Relaxed structures from a DFT study of an O vacancy near the interface of nitrided SiO2 on Si(110)

They can include metastable forms and reference structures, such as a clean host or a free molecule. Learned potentials proposed many of the starting structures, and made any amorphous part.

A periodic cell (H4N8O67Si155, charge +1, net moment 1 μB), relaxed in HSE06:
234
Lattice="10.8886 0 0 0 11.5491 0 -0.726 -0.4287 31.4864" pbc="T T T"
Si 1.31 7.79 0.529
Si 2.526 5.675 0.701
Si 7.737 1.779 0.889
Si 7.959 5.527 0.943
Si 6.669 7.502 0.938
Si 2.791 9.545 0.901
Si 6.534 11.339 0.942
Si 7.959 9.457 1.042
Si 1.239 11.363 0.994
Si 2.337 1.91 1.078
Si 1.074 3.888 1.102
Si 6.501 3.713 1.19
Si 10.773 7.622 2.603
Si 9.31 1.785 2.712
Si 3.825 5.722 2.744
Si 9.343 5.724 2.824
Si 3.785 1.781 2.943
Si 10.591 3.76 2.938
Si 5.296 7.546 2.857
Si 3.951 9.476 2.908
Si 9.353 9.499 2.911
Si 5.206 11.431 2.88
Si 10.717 11.423 2.886
Si 5.096 3.747 3.003
Si 1.128 7.589 4.65
Si 7.963 1.808 4.681
Si 2.479 5.673 4.688
Si 1.14 3.728 4.79
Si 6.604 3.747 4.795
Si 7.966 5.684 4.753
Si 6.604 7.579 4.794
Si 2.501 9.49 4.757
Si 7.963 9.497 4.804
Si 1.145 11.421 4.821
Si 6.615 11.436 4.76
Si 2.481 1.795 4.861
Si 9.307 1.806 6.636
Si 3.86 5.652 6.623
Si 10.669 7.58 6.617
Si 3.89 1.804 6.726
Si 5.243 3.737 6.71
Si 10.668 3.73 6.694
Si 9.316 5.655 6.678
Si 5.219 7.575 6.685
Si 3.867 9.501 6.677
Si 9.307 9.496 6.722
Si 5.24 11.421 6.684
Si 10.655 11.421 6.712
Si 2.511 1.796 8.625
Si 7.947 1.797 8.574
Si 1.151 3.72 8.595
Si 6.597 3.729 8.626
Si 2.503 5.646 8.555
Si 7.955 5.653 8.606
Si 1.144 7.571 8.555
Si 6.583 7.567 8.605
Si 2.499 9.499 8.59
Si 7.945 9.488 8.635
Si 1.145 11.424 8.614
Si 6.592 11.416 8.617
Si -0.215 -0.134 10.528
Si 5.223 -0.14 10.544
Si 3.874 1.79 10.534
Si 9.317 1.79 10.497
Si -0.211 3.716 10.504
Si 5.224 3.721 10.536
Si 3.856 5.64 10.485
Si 9.319 5.645 10.529
Si -0.206 7.567 10.504
Si 5.208 7.565 10.508
Si 3.857 9.491 10.511
Si 9.317 9.487 10.549
Si 1.149 -0.14 12.444
Si 2.516 1.779 12.445
Si 7.941 1.776 12.41
Si 1.148 3.706 12.417
Si 6.595 3.706 12.45
Si 2.509 5.638 12.414
Si 7.935 5.651 12.444
Si 1.147 7.566 12.443
Si 6.573 7.566 12.417
Si 2.512 9.491 12.441
Si 6.592 -0.143 12.47
Si 7.94 9.475 12.465
Si -0.259 -0.173 14.326
Si 9.274 1.748 14.338
Si -0.303 3.702 14.262
Si 3.918 5.635 14.304
Si 3.906 9.514 14.343
Si 5.286 -0.147 14.444
Si 3.882 1.751 14.366
Si 5.234 3.691 14.374
Si 9.29 5.649 14.37
Si -0.22 7.567 14.377
Si 5.253 7.584 14.353
Si 9.287 9.474 14.396
Si 2.277 1.731 16.09
Si 1.073 3.714 16.113
Si 2.479 5.583 16.134
Si 1.272 7.582 16.208
Si 6.679 7.619 16.234
Si 2.556 9.528 16.247
Si 7.961 1.754 16.301
Si 6.636 3.683 16.283
Si 7.935 5.651 16.312
Si 1.014 11.323 16.28
Si 8.069 9.508 16.425
Si 6.597 -0.183 16.458
Si 3.606 1.683 17.929
Si 5.035 3.563 17.969
Si 3.892 5.601 17.966
Si 5.227 7.49 18.017
Si -0.171 3.768 18.061
Si 9.472 5.726 18.071
Si 9.337 1.855 18.196
Si 0.032 7.529 18.159
Si 3.795 9.323 18.25
Si -0.231 -0.076 18.318
Si 5.025 -0.143 18.296
Si 9.476 9.376 18.391
O 0.91 3.979 19.3
H 8.461 1.939 19.4
O 3.207 5.817 19.442
O 0.846 0.246 19.53
O 5.93 7.251 19.483
O 2.765 8.911 19.471
N 3.122 1.757 19.659
O 5.538 3.207 19.658
O 9.103 5.929 19.691
O 8.595 8.991 19.738
O 5.507 0.477 19.835
N 0.667 7.144 19.786
Si 4.678 1.783 20.323
Si 1.769 1.115 20.525
Si 1.856 8.117 20.575
Si 10.302 6.363 20.735
Si 1.031 3.899 20.916
Si 3.385 5.685 21.042
Si 5.94 6.995 21.067
O 0.934 2.312 21.256
Si 5.737 3.823 21.293
Si 8.501 8.422 21.264
O 2.5 4.398 21.439
N 5.125 5.423 21.384
O 1.177 9.317 21.444
O 7.452 7.205 21.498
N -0.193 4.913 21.595
O 2.367 0.138 21.663
N 2.821 7.171 21.711
O 9.832 7.597 21.696
O 4.845 2.504 21.773
O 7.232 3.49 21.767
O 5.188 8.173 21.871
O 8.132 9.726 22.122
O 8.238 0.903 22.262
Si 1.92 10.346 22.453
Si 7.907 2.401 22.828
Si 3.858 8.108 22.786
O 3.239 9.58 22.984
Si 8.097 11.019 23.07
O 9.314 3.083 23.222
Si 10.065 4.531 23.163
O 8.974 5.604 23.667
O 0.966 10.755 23.656
O 6.677 11.131 23.85
O 6.8 2.198 24.013
O 0.521 4.5 24.061
O 9.282 10.826 24.131
O 4.26 7.557 24.25
O 6.778 6.849 24.554
Si 6.197 0.853 24.77
Si -0.153 10.701 24.804
O 4.555 0.736 25.005
Si 8.22 6.22 24.974
Si 5.353 6.981 25.315
O 0.877 6.81 25.401
Si 0.971 5.178 25.453
O 9.149 7.418 25.524
O 0.041 0.45 25.743
O 4.836 5.526 25.726
O 0.009 9.33 25.655
O 2.426 4.599 25.85
H 7.993 5.175 25.976
Si -0.269 7.785 26.064
Si 4.123 -0.031 26.392
O 4.924 10.134 26.374
O -0.208 4.759 26.48
Si 3.848 4.682 26.655
O 5.547 7.757 26.728
O 2.585 11.117 26.736
O 4.681 3.304 26.883
Si -0.458 0.804 27.238
O 8.958 0.131 27.365
O -0.491 2.384 27.489
Si 5.596 9.184 27.481
O 4.681 0.829 27.63
O -0.274 7.56 27.666
O 7.114 9.69 27.689
Si -0.197 3.925 27.851
O 3.553 5.337 28.107
Si 4.85 2.327 28.169
Si 1.877 10.756 28.171
O 0.584 0.153 28.298
O 1.491 9.209 28.413
Si 8.19 10.674 28.371
O 1.256 4.134 28.5
O 9.592 4.547 28.86
Si 0.667 7.901 28.938
O 4.777 9.204 28.901
O 6.207 2.319 29.038
O 9.324 9.741 29.034
O 3.637 2.767 29.115
Si 2.289 5.215 29.128
O 1.695 6.7 29.201
O 2.938 11.057 29.369
O 7.453 0.025 29.485
O 8.612 2.406 29.833
Si 7.27 1.545 30.015
Si 3.97 10.005 30.076
Si 9.123 3.874 30.254
H 2.707 1.011 30.529
N -0.125 8.03 30.481
Si 9.659 9.349 30.559
Si 3.413 3.143 30.667
N 2.62 4.684 30.726
O 8.053 4.821 31.007
O 4.963 10.873 31
O 3.093 9.066 31.067
N 2.608 1.762 31.205
O -0.504 3.595 31.194
H 5.068 7.114 31.219
O 4.849 3.388 31.334
O 8.275 8.943 31.26
O -0.57 10.661 31.255

A periodic cell (H4N8O67Si155), relaxed in HSE06:
234
Lattice="10.8886 0 0 0 11.5491 0 -0.726 -0.4287 31.4864" pbc="T T T"
Si 1.337 7.789 0.527
Si 2.525 5.645 0.674
Si 7.735 1.778 0.855
Si 7.961 5.525 0.937
Si 6.677 7.504 0.933
Si 2.822 9.551 0.862
Si 6.532 11.341 0.91
Si 7.965 9.463 1.032
Si 1.255 11.359 0.99
Si 2.361 1.899 1.067
Si 6.496 3.708 1.145
Si 1.069 3.856 1.081
Si 10.787 7.623 2.599
Si 9.315 1.783 2.691
Si 3.82 5.715 2.731
Si 9.352 5.72 2.818
Si 3.8 1.78 2.941
Si 10.605 3.754 2.934
Si 5.3 7.54 2.851
Si 3.966 9.48 2.885
Si 9.361 9.502 2.905
Si 5.225 11.432 2.869
Si 10.731 11.424 2.883
Si 5.107 3.748 2.974
Si 7.98 1.809 4.673
Si 2.489 5.674 4.687
Si 1.138 7.593 4.651
Si 2.518 9.493 4.745
Si 1.149 3.728 4.794
Si 6.615 3.748 4.775
Si 7.983 5.685 4.754
Si 6.613 7.578 4.792
Si 7.977 9.498 4.805
Si 1.157 11.424 4.823
Si 6.628 11.439 4.758
Si 2.497 1.797 4.867
Si 9.322 1.81 6.638
Si 3.873 5.656 6.625
Si 10.686 7.586 6.625
Si 3.902 1.808 6.744
Si 5.26 3.741 6.699
Si 10.687 3.733 6.707
Si 9.332 5.658 6.686
Si 5.236 7.579 6.691
Si 3.881 9.506 6.675
Si 9.319 9.502 6.729
Si 5.257 11.426 6.693
Si 10.675 11.425 6.722
Si 1.164 -0.118 8.632
Si 7.966 1.803 8.581
Si 1.169 3.725 8.615
Si 6.611 3.734 8.619
Si 2.524 5.654 8.566
Si 7.974 5.659 8.618
Si 1.162 7.58 8.566
Si 6.6 7.574 8.616
Si 2.523 9.506 8.601
Si 7.962 9.498 8.649
Si 6.604 11.424 8.636
Si 2.535 1.802 8.662
Si 9.334 1.797 10.511
Si -0.189 3.721 10.53
Si 5.245 3.729 10.533
Si 3.878 5.652 10.5
Si 9.339 5.652 10.545
Si -0.188 7.58 10.518
Si 5.24 7.577 10.532
Si 3.88 9.501 10.531
Si -0.192 -0.124 10.553
Si 5.247 -0.128 10.579
Si 3.891 1.799 10.591
Si 9.333 9.501 10.567
Si 7.965 1.787 12.432
Si 6.616 3.715 12.439
Si 2.524 5.651 12.428
Si 6.611 7.582 12.447
Si 1.169 -0.124 12.48
Si 6.608 -0.128 12.521
Si 2.541 1.786 12.529
Si 1.17 3.711 12.451
Si 7.969 5.654 12.471
Si 1.163 7.58 12.458
Si 2.534 9.505 12.464
Si 7.976 9.502 12.5
Si -0.25 3.696 14.321
Si 5.239 3.695 14.339
Si 3.932 5.645 14.315
Si -0.197 -0.124 14.395
Si 9.293 1.764 14.369
Si 9.326 5.646 14.404
Si -0.201 7.581 14.395
Si 5.268 7.595 14.37
Si 3.923 9.53 14.374
Si 9.339 9.512 14.431
Si 5.306 -0.132 14.515
Si 3.893 1.764 14.485
Si 1.142 3.703 16.178
Si 6.588 3.675 16.238
Si 2.503 5.607 16.156
Si 1.288 7.598 16.221
Si 6.697 7.622 16.246
Si 7.953 1.771 16.316
Si 7.917 5.625 16.307
Si 2.557 9.562 16.271
Si 1.097 -0.138 16.362
Si 2.465 1.787 16.393
Si 8.082 9.516 16.432
Si 6.609 -0.177 16.548
Si 3.923 5.628 17.975
Si 5.22 7.552 18.015
Si 5.216 3.699 18.124
Si -0.157 3.762 18.091
Si 9.436 5.692 18.078
Si 0.007 7.489 18.141
Si 9.336 1.86 18.206
Si 3.799 9.374 18.26
Si -0.233 -0.07 18.353
Si 3.778 1.763 18.369
Si 9.5 9.371 18.373
Si 5.098 -0.125 18.488
O 0.927 3.944 19.333
H 8.466 1.936 19.412
O 6.29 4.009 19.359
O 3.196 5.818 19.44
O 2.743 8.879 19.439
O 5.921 7.454 19.494
O 0.743 0.253 19.642
O 9.053 5.923 19.69
O 8.61 8.991 19.71
N 0.642 7.075 19.758
N 3.193 1.414 20.031
O 5.592 0.303 20.064
Si 1.832 8.063 20.523
Si 1.669 1.053 20.694
Si 10.267 6.327 20.725
Si 1.028 3.906 20.954
Si 5.971 4.051 20.952
Si 3.42 5.685 21.04
Si 4.627 1.238 21.066
Si 5.882 7.153 21.072
O 4.965 2.829 21.221
Si 8.535 8.462 21.245
O 0.888 2.338 21.332
O 1.084 9.252 21.346
N 5.159 5.563 21.356
O 2.489 4.429 21.465
O 7.387 7.367 21.541
N -0.25 4.879 21.603
O 7.337 3.621 21.72
N 2.785 7.163 21.694
O 9.813 7.562 21.679
O 5.085 8.319 21.878
O 2.018 0.11 21.957
O 8.355 9.806 22.094
O 8.257 0.953 22.272
Si 1.634 10.207 22.517
Si 7.79 2.449 22.772
Si 3.754 8.133 22.778
Si 7.986 11.058 23.016
O 2.992 9.526 23.077
Si 9.978 4.518 23.169
Si 5.391 0.782 23.402
O 9.146 3.117 23.383
O 6.405 11.043 23.4
O 6.43 2.077 23.644
O 8.959 5.677 23.644
O 0.508 10.398 23.622
O 0.444 4.495 24.069
O 4.197 7.595 24.237
O 8.902 10.886 24.339
O 6.718 6.859 24.496
O 4.321 0.592 24.643
Si 8.114 6.156 24.942
Si -0.477 10.628 24.857
Si 5.308 7.021 25.266
Si 0.886 5.219 25.436
O 0.73 6.85 25.393
O -0.038 0.41 25.674
O 4.783 5.579 25.698
O 8.985 7.277 25.704
O 2.36 4.692 25.843
H 7.814 5.014 25.814
O -0.326 9.321 25.809
Si 4.11 -0.068 26.127
Si -0.434 7.74 26.147
O 5.046 10.19 26.231
O -0.262 4.772 26.488
Si 3.796 4.746 26.624
O 2.619 10.981 26.596
O 5.533 7.794 26.678
O 4.634 3.377 26.829
Si -0.443 0.804 27.189
O 4.611 0.907 27.297
O 8.968 0.165 27.395
Si 5.628 9.236 27.389
O -0.451 2.381 27.468
O 7.154 9.693 27.647
O -0.303 7.497 27.74
Si -0.198 3.926 27.843
Si 4.792 2.312 28.034
O 3.542 5.368 28.1
Si 1.922 10.718 28.055
O 0.649 0.143 28.189
O 1.498 9.188 28.372
Si 8.211 10.67 28.362
O 1.257 4.155 28.481
O 4.799 9.262 28.809
O 6.137 2.197 28.922
O 9.608 4.535 28.876
Si 0.678 7.9 28.953
O 9.347 9.743 29.031
O 3.613 2.709 29.051
Si 2.291 5.223 29.125
O 1.71 6.709 29.251
O 2.975 11.072 29.254
O 7.451 -0.011 29.488
O 8.519 2.431 29.759
Si 7.21 1.522 29.956
Si 3.986 10.029 30.002
Si 9.102 3.848 30.245
H 2.677 0.99 30.49
N -0.105 8.049 30.497
Si 3.425 3.104 30.607
Si 9.672 9.359 30.56
N 2.633 4.648 30.704
O 8.07 4.827 31.01
O 3.094 9.1 31
O 4.968 10.877 30.962
N 2.624 1.732 31.18
O -0.55 3.478 31.192
H 5.075 7.119 31.215
O 4.874 3.351 31.261
O 8.286 8.947 31.255
O -0.566 10.676 31.256

A periodic cell (H8N16O135Si310, charge +2), relaxed in HSE06:
469
Lattice="10.8886 11.5491 0 -10.8886 11.5491 0 -0.726 -0.4287 31.4864" pbc="T T T"
Si 1.326 19.337 0.527
Si 1.326 7.796 0.56
Si 2.534 5.673 0.714
Si 2.539 17.214 0.694
Si -4.208 7.507 0.941
Si 6.682 7.503 0.937
Si -8.079 9.547 0.886
Si 2.811 9.552 0.904
Si -4.344 11.344 0.941
Si 6.54 11.339 0.939
Si -3.143 13.333 0.888
Si 7.739 13.327 0.881
Si -2.917 17.076 0.941
Si -2.925 5.528 0.953
Si 7.969 9.46 1.042
Si -9.636 11.362 0.993
Si 1.258 11.37 1.006
Si 1.08 3.883 1.106
Si -2.92 9.463 1.05
Si -8.542 13.458 1.084
Si 2.359 13.459 1.082
Si 1.087 15.429 1.1
Si -4.38 15.266 1.186
Si 6.504 15.262 1.176
Si -0.107 7.625 2.618
Si -0.104 19.174 2.602
Si -1.572 1.785 2.705
Si -1.566 13.337 2.713
Si 3.835 17.271 2.74
Si -1.537 5.726 2.83
Si 3.837 5.723 2.751
Si -1.533 17.274 2.823
Si -0.291 3.76 2.942
Si -5.584 7.549 2.857
Si 5.309 7.548 2.859
Si -6.926 9.479 2.898
Si -1.522 9.505 2.917
Si 3.967 9.48 2.912
Si -5.672 11.435 2.879
Si -0.156 11.428 2.894
Si 5.22 11.434 2.882
Si 10.728 11.425 2.883
Si -7.093 13.332 2.946
Si -0.284 15.311 2.938
Si -1.524 21.05 2.909
Si 3.797 13.33 2.952
Si -5.781 15.297 3.003
Si 5.104 15.296 2.992
Si 1.138 19.14 4.649
Si 2.49 5.674 4.693
Si 1.14 7.592 4.66
Si -8.378 9.493 4.749
Si -2.914 13.36 4.683
Si 7.974 13.36 4.678
Si 2.49 17.225 4.684
Si 1.149 3.73 4.792
Si -2.914 5.687 4.755
Si -4.274 7.583 4.793
Si 6.616 7.582 4.797
Si -2.914 9.502 4.809
Si 2.513 9.493 4.761
Si 7.975 9.501 4.805
Si -9.735 11.424 4.819
Si -4.262 11.44 4.761
Si 1.156 11.424 4.832
Si 6.627 11.44 4.763
Si -4.273 15.298 4.796
Si 1.151 15.279 4.793
Si 6.613 15.298 4.784
Si -2.91 17.236 4.753
Si -8.398 13.346 4.863
Si 2.492 13.346 4.872
Si -1.57 1.809 6.634
Si 3.872 5.655 6.628
Si -0.209 7.583 6.624
Si -1.568 13.358 6.64
Si 3.871 17.205 6.62
Si -0.21 19.133 6.616
Si -0.21 3.733 6.696
Si -1.562 5.658 6.681
Si -5.659 7.58 6.684
Si 5.231 7.578 6.69
Si -7.012 9.505 6.67
Si -1.57 9.5 6.727
Si 3.879 9.505 6.681
Si -5.639 11.425 6.684
Si -0.22 11.424 6.723
Si 5.25 11.426 6.687
Si 10.665 11.424 6.71
Si -6.988 13.357 6.729
Si 3.899 13.357 6.74
Si -5.634 15.289 6.713
Si -0.207 15.282 6.699
Si 5.253 15.29 6.699
Si -1.561 17.206 6.681
Si -1.572 21.049 6.723
Si 1.161 3.724 8.598
Si 2.514 5.649 8.56
Si -2.924 5.658 8.606
Si -4.295 7.573 8.604
Si 1.157 7.576 8.56
Si 6.593 7.57 8.611
Si -8.379 9.503 8.585
Si -2.933 9.493 8.639
Si 2.513 9.503 8.598
Si 7.951 9.494 8.635
Si -9.733 11.428 8.611
Si -4.286 11.421 8.618
Si 1.159 11.429 8.627
Si 6.599 11.422 8.621
Si -8.367 13.349 8.628
Si -2.93 13.35 8.576
Si 2.524 13.35 8.647
Si 7.956 13.35 8.569
Si -4.281 15.281 8.63
Si 1.163 15.274 8.602
Si 6.605 15.283 8.61
Si -2.923 17.205 8.61
Si 2.514 17.202 8.553
Si 1.153 19.125 8.553
Si -1.564 1.795 10.493
Si -0.204 3.722 10.505
Si 3.867 5.643 10.491
Si -1.56 5.653 10.528
Si -5.664 7.575 10.509
Si -0.194 7.574 10.507
Si 5.221 7.567 10.518
Si -7.021 9.497 10.506
Si 3.869 9.495 10.522
Si -11.098 11.419 10.523
Si -5.653 11.414 10.546
Si -0.201 11.42 10.543
Si -7.004 13.343 10.538
Si -1.559 13.344 10.499
Si -5.653 15.273 10.542
Si -0.199 15.269 10.512
Si 5.231 15.276 10.513
Si -1.559 17.196 10.534
Si 3.868 17.199 10.482
Si -0.201 19.123 10.501
Si -1.567 21.042 10.549
Si -1.559 9.496 10.553
Si 5.232 11.415 10.552
Si 3.882 13.345 10.566
Si 1.154 3.713 12.42
Si 2.515 5.644 12.417
Si -2.943 5.658 12.44
Si -4.294 7.583 12.418
Si 1.157 7.574 12.446
Si 6.586 7.566 12.43
Si -8.372 9.497 12.431
Si -9.735 11.415 12.439
Si -8.369 13.333 12.445
Si -2.93 13.329 12.416
Si 7.943 13.333 12.402
Si 1.162 15.257 12.425
Si 6.602 15.264 12.413
Si 2.514 17.196 12.406
Si 1.152 19.12 12.435
Si -2.92 9.492 12.478
Si 2.525 9.498 12.454
Si 7.943 9.481 12.465
Si -4.282 11.413 12.473
Si 1.163 11.418 12.463
Si 6.594 11.413 12.48
Si 2.529 13.33 12.495
Si -4.281 15.256 12.457
Si -2.937 17.198 12.456
Si -1.62 1.76 14.334
Si -0.301 3.709 14.262
Si 3.923 5.642 14.31
Si -5.632 7.589 14.34
Si -6.979 9.519 14.331
Si -11.156 11.389 14.311
Si -1.591 13.304 14.344
Si -0.263 15.244 14.289
Si 5.229 15.243 14.31
Si 3.92 17.191 14.291
Si -1.596 5.658 14.372
Si -0.21 7.573 14.378
Si 5.26 7.59 14.366
Si -1.56 9.503 14.411
Si 3.915 9.522 14.36
Si -5.6 11.407 14.44
Si -0.202 11.408 14.378
Si -7.005 13.304 14.369
Si 3.887 13.31 14.434
Si -5.656 15.245 14.376
Si -1.574 17.188 14.38
Si -0.216 19.12 14.369
Si -1.595 21.025 14.391
Si 5.294 11.412 14.461
Si 1.067 3.722 16.121
Si 2.477 5.589 16.136
Si -8.615 13.29 16.092
Si 1.13 15.257 16.136
Si 2.499 17.154 16.136
Si -4.207 7.619 16.218
Si 1.276 7.591 16.211
Si 6.688 7.617 16.248
Si -8.357 9.549 16.215
Si 6.582 15.226 16.204
Si 1.273 19.136 16.195
Si -2.983 5.628 16.288
Si 2.568 9.537 16.271
Si -9.891 11.338 16.266
Si 1.099 11.391 16.339
Si -2.922 13.309 16.293
Si 2.433 13.336 16.31
Si 7.944 13.32 16.287
Si -4.248 15.231 16.282
Si -2.947 17.198 16.31
Si -2.816 9.503 16.413
Si 8.073 9.512 16.418
Si -4.283 11.369 16.449
Si 6.608 11.368 16.468
Si -7.285 13.236 17.934
Si 3.892 5.608 17.966
Si -5.675 7.543 17.988
Si 5.226 7.499 18.029
Si -5.861 15.119 17.96
Si 3.917 17.169 17.958
Si -0.19 3.754 18.064
Si -1.463 5.696 18.062
Si 0.005 7.487 18.137
Si 5.219 15.242 18.089
Si -0.144 15.324 18.061
Si -1.413 17.267 18.068
Si 0.025 19.08 18.141
Si -1.573 1.849 18.19
Si -7.123 9.347 18.203
Si 3.747 13.305 18.246
Si -1.541 13.415 18.178
Si 3.817 9.346 18.265
Si -5.867 11.406 18.277
Si -11.133 11.473 18.305
Si -0.239 11.475 18.319
Si -1.396 9.375 18.359
Si 5.092 11.428 18.352
Si -1.418 20.924 18.383
O 0.889 3.953 19.312
O 0.942 15.528 19.299
O 6.314 15.55 19.314
H -2.431 1.914 19.405
O -8.139 8.928 19.436
H -2.42 13.503 19.384
O 3.194 17.396 19.422
O 3.21 5.777 19.451
O 5.898 7.232 19.51
O -4.975 7.485 19.472
O 2.772 8.869 19.467
O -10.043 11.792 19.515
O 0.708 11.793 19.627
O -1.821 5.918 19.685
O -2.26 9.032 19.731
N -7.768 13.3 19.677
O -5.371 14.757 19.695
O -1.798 17.476 19.688
O -2.308 20.531 19.727
N 0.653 7.073 19.756
O -5.371 12.011 19.837
N 0.659 18.693 19.768
O 5.632 11.936 19.876
N 3.167 12.942 19.91
Si -6.206 13.313 20.311
Si 1.836 8.06 20.532
Si -9.133 12.651 20.524
Si 1.862 19.661 20.54
Si 1.666 12.599 20.642
Si -0.609 6.317 20.721
Si -0.591 17.92 20.718
Si 4.627 12.819 20.846
Si 1 3.871 20.926
Si 1.065 15.477 20.916
Si 5.986 15.581 20.906
Si 3.36 5.654 21.05
Si -4.979 7.127 21.038
Si 3.444 17.252 21.016
Si 5.905 7.017 21.096
O 4.955 14.377 21.128
Si -2.35 8.431 21.232
O 0.917 2.285 21.271
N -5.708 5.549 21.312
O 0.911 13.905 21.279
Si -5.168 15.37 21.302
Si -2.39 19.987 21.26
O 1.097 9.236 21.373
O 2.518 15.993 21.441
N -5.783 16.96 21.422
O 1.16 20.855 21.409
O 2.478 4.364 21.45
O -3.462 7.298 21.487
O -3.476 18.805 21.531
N -0.242 4.863 21.601
N -0.19 16.476 21.588
O -3.563 3.577 21.709
N 2.778 7.131 21.71
O -1.057 7.563 21.678
O -8.54 11.677 21.675
N 2.838 18.745 21.682
O -1.073 19.138 21.687
O -5.989 13.977 21.808
O -3.668 15.054 21.805
O 5.115 8.182 21.887
O -5.712 8.294 21.898
O 1.994 11.659 21.905
O -2.646 9.756 22.121
O 8.21 9.753 22.126
O 4.704 12.179 22.322
O -2.651 12.479 22.307
O 8.227 12.468 22.284
Si -9.035 10.334 22.44
Si 1.699 10.211 22.506
Si -3.087 2.431 22.779
Si -7.06 8.14 22.773
Si 3.777 8.087 22.796
Si -2.942 13.994 22.822
O 3.063 9.512 23.034
O -7.723 9.595 23.031
Si -2.808 11.019 23.051
Si 8.063 11.033 23.083
Si -0.894 4.506 23.175
Si -0.804 16.126 23.156
O -1.575 14.666 23.276
O -1.712 3.095 23.352
O -10.043 10.754 23.6
O -4.385 11.131 23.625
O -1.921 5.655 23.651
O 0.627 10.399 23.669
Si 5.54 12.304 23.706
O 6.491 13.66 23.733
O -1.918 17.176 23.657
O 6.592 11.064 23.768
O -4.125 13.732 24.024
O 0.466 4.487 24.067
O 0.527 16.081 24.064
O -6.666 7.582 24.241
O 9.18 10.856 24.223
Si -5.038 12.446 24.186
O 4.226 7.554 24.257
O -1.867 10.867 24.328
O -4.146 6.862 24.524
O -4.128 18.4 24.539
Si -0.218 22.267 24.803
Si -0.358 10.605 24.899
O 4.44 12.217 24.898
Si -2.748 6.149 24.959
O -6.391 12.347 24.973
Si -2.68 17.788 24.962
Si -5.565 7.002 25.284
Si 5.338 6.989 25.305
Si 0.912 5.184 25.449
O 0.775 6.817 25.422
O 0.867 18.388 25.402
Si 0.971 16.758 25.458
O -1.756 18.98 25.528
O 0.054 0.462 25.735
O 4.82 5.53 25.711
O -6.067 5.558 25.732
O -1.859 7.276 25.691
O 0.012 11.942 25.724
O -0.015 20.901 25.658
O 2.39 4.643 25.843
H -3.045 5.016 25.843
O -0.257 9.291 25.827
O 2.421 16.176 25.857
H -2.906 16.73 25.953
Si -0.285 19.355 26.066
Si -0.391 7.71 26.169
O 4.97 10.127 26.33
O -5.843 10.22 26.302
Si 4.146 11.493 26.319
Si -6.753 11.516 26.41
O -0.247 4.739 26.485
O -0.208 16.333 26.482
Si 3.814 4.714 26.645
O -5.363 7.807 26.685
O 5.549 7.75 26.722
O -8.266 11.08 26.731
O 2.615 11.076 26.713
Si 3.846 16.249 26.656
O -6.241 14.876 26.863
O 4.683 14.877 26.867
Si -0.452 0.807 27.232
Si -0.441 12.354 27.226
Si -5.255 9.216 27.443
O -1.926 11.704 27.379
O 8.967 11.682 27.361
O -0.474 13.939 27.438
O -0.466 2.379 27.518
Si 5.613 9.186 27.46
O 4.719 12.397 27.512
O -6.159 12.432 27.561
O -3.734 9.692 27.674
O 7.134 9.678 27.683
O -0.284 19.128 27.667
O -0.292 7.478 27.761
Si -0.186 15.474 27.838
Si -0.204 3.929 27.867
O 3.548 5.351 28.107
Si 1.899 10.746 28.147
Si 4.858 13.87 28.125
O 3.559 16.89 28.115
Si -9.005 10.74 28.173
Si -6.036 13.922 28.162
O -10.286 11.692 28.276
O 0.618 11.717 28.271
O -9.376 9.196 28.415
O 1.467 9.21 28.4
Si -2.678 10.683 28.385
Si 8.202 10.67 28.366
O 1.252 4.174 28.5
O 1.269 15.666 28.486
O -6.107 9.265 28.837
O -1.303 4.545 28.874
O 4.787 9.21 28.877
O -1.282 16.084 28.857
Si 0.664 19.444 28.939
Si 0.679 7.902 28.981
O 6.211 13.846 29.003
O -4.673 13.891 29.015
O -1.546 21.296 29.032
Si 2.295 5.234 29.147
O -1.542 9.761 29.052
O -7.255 14.312 29.111
O 3.648 14.278 29.093
Si 2.291 16.753 29.126
O 1.679 18.231 29.191
O 1.739 6.73 29.253
O -7.931 11.078 29.348
O 2.959 11.053 29.344
O -3.457 11.584 29.468
O 7.459 11.568 29.477
O -2.283 2.405 29.834
O -2.27 13.95 29.812
Si -3.621 13.105 30.01
Si 7.264 13.088 30.003
Si -6.902 10.021 30.059
Si 3.985 10.003 30.063
Si -1.766 3.867 30.267
Si -1.751 15.412 30.252
N -0.112 8.045 30.517
H 2.72 12.547 30.532
H -8.181 12.562 30.528
N -0.118 19.581 30.481
Si -1.216 9.362 30.581
Si 3.432 14.675 30.645
Si -1.22 20.903 30.559
N 2.629 4.681 30.733
Si -7.471 14.69 30.671
N 2.628 16.214 30.715
O -2.829 4.82 31.019
O -7.783 9.075 31.037
O -5.904 10.873 30.987
O 4.978 10.865 30.991
O -2.822 16.358 31.005
O 3.098 9.071 31.055
O -0.498 3.58 31.196
H -5.802 7.123 31.216
H 5.08 7.115 31.218
N -8.275 13.31 31.205
N 2.632 13.3 31.206
O -0.493 15.117 31.189
O -0.553 22.214 31.25
O -2.611 8.962 31.259
O -0.56 10.678 31.27
O -6.025 14.929 31.321
O 4.871 14.936 31.304
O -2.606 20.502 31.255
